compound & symmetry & system & theory & remark & top zone-centre optical mode [1/cm] \\
\hline
In2CoNiSb2 & R3m & +1% biaxial strain in the (10-10) plane, other dimensions held & GGA-PBEsol & without LO-TO splitting & 187 \\
Al4N3P & #121 & - & MACE-MPA-0 (machine-learned potential) & without LO-TO splitting & 622 \\
RhRuAl2 & #225 & keeping the RhCoAl2 lattice & GGA-PBEsol & without LO-TO splitting & 384 \\
TlCl2Br & #8 & - & rVV10 & without LO-TO splitting & 222 \\
Hg4CdSe2Te3 & #44 & under biaxial strain of -1% in the (010) plane & GGA-PBEsol & without LO-TO splitting & 176 \\
LiAsN2 & I-42d & - & vdW-DF-cx & without LO-TO splitting & 748 \\
LaCo4Al3 & #166 & keeping the LaPt4Al3 lattice & r²SCAN & without LO-TO splitting & 380 \\
AgNCO & Cmcm & - & MACE-MPA-0+D3(BJ) (machine-learned potential) & without LO-TO splitting & 2036 \\
LiYSSe & #160 & - & PET-OMAD-S+D3(BJ) (machine-learned potential) & without LO-TO splitting & 309 \\
ZnSiAs2 & #160 & at 4.5 gigapascals & HSE & without LO-TO splitting & 478 \\
CaAgSb & #186 & - & PET-OMAD-S (machine-learned potential) & without LO-TO splitting & 213 \\
Sr2AgAu4Sb3 & #115 & keeping the Ba2AgAu4Sb3 lattice & GGA-PBEsol & without LO-TO splitting & 171 \\
PdRu7Si4 & #121 & keeping the PdPt7Si4 lattice & GGA-PBEsol & without LO-TO splitting & 363 \\
BeCdGeTe4 & I-4 & - & HSE & without LO-TO splitting & 452 \\
CaMg3Sb2N6 & P1 & - & GGA-PBEsol & without LO-TO splitting & 752 \\
AgHBrI & Pm & - & GGA-PBEsol & without LO-TO splitting & 1842 \\